Calculated properties

OFR2 gives a neutral C vacancy (next to 1 Ge and 3 Si) in GeSi3C (Cm) (40-atom cell) a near-Fermi-level density of states (DOS, window half-width ≈ 0.4 eV) of 0.155 states/eV per atom.

r2SCAN gives a neutral Hf-site vacancy ($\mathrm{V_{Hf}}$) (site 1 of 2) in Hf$_3$GeO$_8$ (P2/m) (24-atom simulation cell) a total magnetic moment per cell of 4 μB and a largest local spin magnetic moment μ$_{spin}$ of 0.825 μB.

PBEsol gives the Ca$_3$CuN$_2$O(110) surface (P4/mmm) (4.9-Å-thick slab) a surface energy σ of 0.71 J/m2.

r2SCAN predicts that the GdLa$_2$O$_3$(10-10) surface (P-3m1) (12.2-Å-thick slab) (remark: doubtful: the result may have an error that comes from the set-up or the analysis) has a largest local spin magnetic moment μ$_{spin}$ of 6.956 μB.

r2SCAN predicts that the La$_2$YScO$_6$(010) surface (P2$_1$/c) (8.9-Å-thick slab) has an electron affinity χ of 1.84 eV.

HISS predicts that the YFePdSi$_2$(100) surface (I-4m2) (9.9-Å-thick slab) has a near-Fermi-level density of states (DOS, window half-width ≈ 0.2 eV) of 0.243 states/eV per atom, a near-E$_F$ spin polarization of 43.96 % and a largest local spin magnetic moment μ$_{spin}$ of 3.016 μB.

PBEsol gives the pyrite-type PbO$_2$(110) surface (3.8-Å-thick slab) a surface energy σ of 0.71 J/m2.

HISS predicts that the MgZnTe$_2$(010) surface (Pna2$_1$) (4.4-Å-thick slab) (remark: doubtful: it includes the strain energy of another functional's geometry) has a surface energy σ of 0.26 J/m2.

r2SCAN gives a P-on-Te substitution ($\mathrm{P_{Te}}$) (site 1 of 3) in MgCd$_5$Te$_6$ (P-4m2) (site fraction 1/12) a lattice parameter a of 4.594 angstrom, a lattice parameter c of 19.35 angstrom, an avg. dopant–NN distance (4 neighbors) of 2.521 angstrom and a relative change in mean atomic volume of -2.750 %.

HSE06 predicts that an In-on-Ge substitution ($\mathrm{In_{Ge}}$) (site 1 of 6) in Ge$_3$Si (R3m) (site fraction 1/24) (remark: doubtful) has a calculated maximum bandgap in the neighbourhood of the Fermi energy of 0.524 eV, a total magnetic moment per cell of 0.000 μB and a largest local spin magnetic moment μ$_{spin}$ of 0.000 μB.

r2SCAN predicts that a Se-on-As substitution ($\mathrm{Se_{As}}$) in FrK$_2$As (Fm-3m) (site fraction 1/8) (remark: doubtful) has a substitution energy E$_{sub}$ of -0.73 eV.

HISS gives BaSi$_2$ (P4$_3$32) a calculated maximum bandgap in the neighbourhood of the Fermi energy of 0.513 eV and a calculated E$_{gap}$ (HOMO-LUMO) of 0.513 eV. Experimentally, BaSi2 (orthorhombic) has a band gap of 1.3 eV (polycrystal, resistivity vs temperature).

r²SCAN+D3(BJ) gives Nb2W2S5Se3 (Pm) a lattice parameter a of 5.727 angstrom, a b lattice parameter of 3.301 angstrom and a lattice parameter c of 12.48 angstrom.

r2SCAN gives the Ti$_4$SnPN$_2$(11-20) surface (P-6m2) (4.7-Å-thick slab) a near-Fermi-level density of states (DOS, window half-width ≈ 0.2 eV) of 0.570 states/eV per atom.

PET-MAD-S 1.6 (machine-learned potential) gives a Zn-on-Pt substitution ($\mathrm{Zn_{Pt}}$) in YPtPdIn (F-43m) (site fraction 1/8) a substitution energy E$_{sub}$ of 1.25 eV.

HSE06 predicts that HfGeN2O (Cm) has a calculated maximum bandgap in the neighbourhood of the Fermi energy of 3.563 eV and a calculated E$_{gap}$ (HOMO-LUMO) of 3.563 eV.